{"compound": "Ni3AlAg2Cu9", "space_group": "Cm", "method": "LDA", "density of states N(E) averaged over approximately E_F ± 0.4 eV [states/eV per atom]": 0.524, "largest local magnetic moment (spin contribution) [Bohr magnetons]": 0.000}
{"compound": "Hf3O", "space_group": "P6322", "method": "SG4", "density of states N(E) averaged over approximately E_F ± 0.4 eV [states/eV per atom]": 0.552}
{"compound": "Bi2Sb2Se3Te3", "space_group": "C2/m", "system": "neutral vacancy on the Sb sublattice (VSb), 30 atoms per supercell, pure elements as reference", "method": "rMS-RPBEl", "remark": "doubtful: it includes the strain energy of another functional's geometry", "formation energy E_f [eV]": 1.94}
{"compound": "NiMgSi3", "space_group": "C2/m", "system": "Cu on the Ni site (CuNi), site fraction 1/10", "method": "r2SCAN", "density of states N(E) averaged over approximately E_F ± 0.4 eV [states/eV per atom]": 0.226}
{"compound": "Ba2SiTe4", "space_group": "Ama2", "method": "LDA", "remark": "doubtful", "directional harmonic mean hole mass ⟨1/m_h*⟩⁻¹ [m0]": 1.519}
{"compound": "Ga2In5AsSb6", "space_group": "Cm", "system": "neutral vacancy on the Ga sublattice (VGa) (next to 4 Sb), cell size N_atoms = 42", "method": "r2SCAN", "average outward displacement of the defect's nearest neighbors [Å]": -0.172, "largest atomic shift in the host crystal [Å]": 0.366}
{"compound": "AuRhNb", "space_group": "I4mm", "system": "neutral Rh-on-Au antisite defect (RhAu), cell size N_atoms = 27", "method": "OFR2", "density of states N(E) averaged over approximately E_F ± 0.4 eV [states/eV per atom]": 0.585}
{"compound": "Zn3Hg2Se4Te(010) slab", "space_group": "R3m", "system": "4.2 Å thick layer", "method": "HSE03", "ionisation energy [eV]": 5.98}
{"compound": "Cu2Nb(10-10) slab", "space_group": "P6/mmm", "system": "11.0 Å thick layer", "method": "HISS", "E_vac − E_F [eV]": 5.15}
{"compound": "SeS", "space_group": "P1", "system": "Sb substituting for Se (site 1 of 3), 1 in 12", "method": "rVV10", "remark": "doubtful", "M_tot per cell [Bohr magnetons]": 0.333, "largest local magnetic moment (spin contribution) [Bohr magnetons]": 0.087}
{"compound": "YbCsI3(001) slab", "space_group": "Pnma", "system": "16.6 Å thick layer", "method": "PBEsol", "⟨d_NN⟩ [Å]": 3.173, "slab thickness d between the centres of the outermost atoms [Å]": 15.88, "minimum distance between any two atoms [Å]": 2.944}
{"compound": "KOsF6", "space_group": "R-3", "system": "(11-20) surface, 7.5 Å film", "method": "r2SCAN", "total magnetic moment per atom [μB per atom]": 0.38}
{"compound": "Ti2HfGe2", "space_group": "P4/mbm", "system": "neutral vacancy on the Hf sublattice (VHf), cell size N_atoms = 30", "method": "HSE06", "density of states N(E) averaged over approximately E_F ± 0.4 eV [states/eV per atom]": 0.522}
{"compound": "B2 AlRu", "space_group": "Pm-3m", "system": "W on the Al site (WAl), site fraction 1/16", "method": "optB88-vdW", "remark": "doubtful: it includes the strain energy of another functional's geometry", "substitution energy E_sub [eV]": 0.25}
{"compound": "Ca2MnGaO5", "space_group": "Cm", "method": "PBEsol", "density of states N(E) averaged over approximately E_F ± 0.4 eV [states/eV per atom]": 0.088, "spin polarization near the Fermi level [%]": 75.54, "largest local magnetic moment (spin contribution) [Bohr magnetons]": 3.304}
{"compound": "PtTe", "system": "(101) surface slab, around 14 angstroms thick, outermost tellurium swapped out for oxygen", "method": "BEEF-vdW", "calculated band gap E_g [eV]": 0.00}
{"compound": "Rb2Li4SbBi", "space_group": "Pmm2", "system": "neutral vacancy on the Rb sublattice (VRb) (site 2 of 2), 32 atoms per supercell, pure elements as reference", "method": "LDA", "remark": "doubtful: it includes the strain energy of another functional's geometry", "formation energy E_f [eV]": 1.85}
{"compound": "AlInMgTe4", "space_group": "I-4", "system": "Ti on the In site (TiIn), site fraction 1/5", "method": "HSE06", "remark": "doubtful: it includes the strain energy of another functional's geometry", "substitution energy E_sub [eV]": -0.32}
{"compound": "Rb4OBr2(100) slab", "space_group": "I4/mmm", "system": "10.8 Å thick layer", "method": "HSE06", "E_vac − E_CBM [eV]": 1.29}
{"compound": "Cu2TlInS4", "space_group": "I-4", "system": "Sn substituting for Tl, 1 in 4", "method": "HSE06", "remark": "doubtful: a missing or small moment may come from starting with too little spin, or none", "M_tot per cell [Bohr magnetons]": 0.010, "largest local magnetic moment (spin contribution) [Bohr magnetons]": 0.005}
{"compound": "AlZr2C(11-20) slab", "space_group": "R-3m", "system": "8.2 Å thick layer", "method": "HSEsol", "calculated band gap E_g [eV]": 0.00}
{"compound": "Ni2LaGeN", "space_group": "C2/c", "system": "neutral vacancy on the N sublattice (VN), cell size N_atoms = 30", "method": "r2SCAN", "average outward displacement of the defect's nearest neighbors [Å]": 0.330, "largest atomic shift in the host crystal [Å]": 0.331}
{"compound": "NbZrHf2N4(100) slab", "space_group": "I-4m2", "system": "4.5 Å thick layer", "method": "HSEsol", "E_vac − E_F [eV]": 2.56}
{"compound": "Fe5C2", "space_group": "C2/c", "method": "PBEsol", "total magnetic moment per atom [μB per atom]": 1.10}
{"compound": "AuMgSr2", "space_group": "P4/mmm", "method": "r2SCAN", "volume [Å3/atom]": 31.9}
{"compound": "Ta2Zr3HfN6", "space_group": "Cm", "system": "S on the N site (SN) (next to 2 Hf, 2 Ta and 2 Zr), site fraction 1/18", "method": "r2SCAN", "unit-cell edge length a [Å]": 12.40, "b-axis lattice constant [Å]": 3.115, "unit-cell edge length c [Å]": 7.769, "average distance from the dopant site to its 6 nearest neighbors [Å]": 2.409, "ΔV/V (per-atom volumes) [%]": 2.744}
{"compound": "W", "space_group": "Pm-3n", "system": "Mg on a lattice site (MgW) (12-fold site), site fraction 1/32", "method": "r2SCAN", "substitution energy E_sub [eV]": 1.87}
{"compound": "Au2PdMg8(001) slab", "space_group": "Immm", "system": "18.7 Å thick layer", "method": "HSEsol", "remark": "doubtful: it includes the strain energy of another functional's geometry", "surface energy γ [J m⁻²]": 1.04}
{"compound": "SnGa2La2", "space_group": "P4/mbm", "system": "neutral vacancy on the Ga sublattice (VGa), 30 atoms per supercell, pure elements as reference", "method": "PBEsol", "formation energy E_f [eV]": 1.25}
{"compound": "In3Pt12Mo", "space_group": "P4/mmm", "system": "neutral vacancy on the Pt sublattice (VPt) (site 2 of 5), 32 atoms per supercell, pure elements as reference", "method": "PET-OMat-S (machine-learned potential)", "formation energy E_f [eV]": 1.19}
{"compound": "FeHf2N2", "space_group": "I4/mmm", "method": "PBEsol+DMFT", "calculated band gap E_g [eV]": 0.00}
{"compound": "ZrNb4TaGe4", "space_group": "P4/m", "method": "PBEsol", "volume [Å3/atom]": 16.7}